First-principles data

PBEsol predicts that Rh_4 on α-cristobalite SiO2(101) with 4.9 Cl/nm² (lowest total energy among the structures sampled, no cluster-surface reaction) (remark: the same calculation in r2SCAN+rVV10 missed its lab check; rests on an intact structure that is metastable against reacting with the surface) has a binding energy per atom against isolated adatoms (positive if bound) of 1.38 eV, an energy to detach one atom as an isolated adatom of 3.35 eV, an energy per atom relative to the bulk metal of 3.04 eV, a binding energy per atom against free atoms (positive if bound) of 3.64 eV and an energy to split into adsorbed clusters of 2 and 2 atoms of 3.96 eV.

RPBE gives Co6/Ru(0001) (lowest total energy among the structures sampled, no cluster-surface reaction) (remark: the same calculation in r2SCAN+rVV10 missed its lab check) a binding energy per atom against isolated adatoms (positive if bound) of 0.39 eV, an energy to detach one atom as an isolated adatom of 0.66 eV, an energy per atom relative to the bulk metal of 0.42 eV, a binding energy per atom against free atoms (positive if bound) of 3.93 eV, an energy to split into adsorbed clusters of 4 and 2 atoms of 1.17 eV and an energy to split into adsorbed clusters of 3 and 3 atoms of 0.82 eV.

PBEsol gives a 4-atom Al cluster on bare TiN(111), ending in Ti (lowest form found, unreacted with the surface) (remark: the same calculation in r2SCAN+rVV10 missed its lab check; a larger cell may hold a lower, longer shape; the slab's magnetism may be an artefact) a binding energy per atom against isolated adatoms (positive if bound) of 0.46 eV, an energy to detach one atom as an isolated adatom of 0.51 eV, an energy per atom relative to the bulk metal of -0.51 eV, a binding energy per atom against free atoms (positive if bound) of 4.32 eV and an energy to split into adsorbed clusters of 2 and 2 atoms of 1.05 eV.

rev-vdW-DF2 predicts that the clean α-Al2O3(0001) surface with an adsorbed W_3 cluster (lowest total energy among the structures sampled, no cluster-surface reaction) (remark: the same calculation in r2SCAN+rVV10 missed its lab check; the flat form isn't level) has a binding energy per atom against isolated adatoms (positive if bound) of 2.67 eV, an energy to detach one atom as an isolated adatom of 4.54 eV, an energy per atom relative to the bulk metal of 3.54 eV and a binding energy per atom against free atoms (positive if bound) of 5.19 eV.

RPBE predicts that a 2-atom ruthenium nucleus on clean θ-TaN(0001) (Ta-terminated) (lowest total energy among the structures sampled, no cluster-surface reaction) (remark: the same calculation in r2SCAN+rVV10 missed its lab check) has a binding energy per atom against isolated adatoms (positive if bound) of -0.23 eV, an energy to detach one atom as an isolated adatom of -0.46 eV, an energy per atom relative to the bulk metal of -0.32 eV and a binding energy per atom against free atoms (positive if bound) of 6.30 eV.

rev-vdW-DF2 gives a 3-atom Au cluster on bare Si(100), with buckled dimers (p(2×2)) (lowest form found, unreacted with the surface) (remark: the same calculation in r2SCAN+rVV10 missed its lab check; may include a change of the surface itself; rests on an intact structure that is metastable against reacting with the surface) a binding energy per atom against isolated adatoms (positive if bound) of -0.02 eV, an energy to detach one atom as an isolated adatom of -0.17 eV, an energy per atom relative to the bulk metal of 0.06 eV and a binding energy per atom against free atoms (positive if bound) of 3.31 eV.

r2SCAN+rVV10 predicts that a cluster of 5 Ir atoms on the bare RuO2(110) surface (lowest total energy among the structures sampled, no cluster-surface reaction) (remark: this method missed its lab check; rests on an intact structure that is metastable against reacting with the surface; the slab's magnetism may be an artefact) has a binding energy per atom against isolated adatoms (positive if bound) of 1.83 eV, an energy to detach one atom as an isolated adatom of 2.50 eV and an energy to split into adsorbed clusters of 3 and 2 atoms of 4.11 eV.

rev-vdW-DF2 gives 2-atom Ti nucleus on a substrate-free MoS2 monolayer with one S vacancy for every 16 top S sites (lowest total energy among the structures sampled, no cluster-surface reaction) (remark: the same calculation in r2SCAN+rVV10 missed its lab check; each separated part has a vacancy of its own; rests on an intact structure that is metastable against reacting with the surface; the flat form isn't level) a binding energy per atom against isolated adatoms (positive if bound) of -1.09 eV and an energy to detach one atom as an isolated adatom of -2.18 eV.

PBEsol predicts that a cluster of 3 Mn atoms on the bare GaN(10-10) surface (lowest total energy among the structures sampled, no cluster-surface reaction) (remark: the same calculation in r2SCAN+rVV10 missed its lab check) has a binding energy per atom against isolated adatoms (positive if bound) of 0.26 eV, an energy to detach one atom as an isolated adatom of 0.21 eV and a binding energy per atom against free atoms (positive if bound) of 2.78 eV.

rev-vdW-DF2 gives an adsorbed platinum cluster of 3 atoms on clean monoclinic HfO2(-111) (lowest total energy among the structures sampled, no cluster-surface reaction) (remark: the same calculation in r2SCAN+rVV10 missed its lab check; rests on an intact structure that is metastable against reacting with the surface) a binding energy per atom against isolated adatoms (positive if bound) of 1.07 eV and an energy to detach one atom as an isolated adatom of 2.08 eV.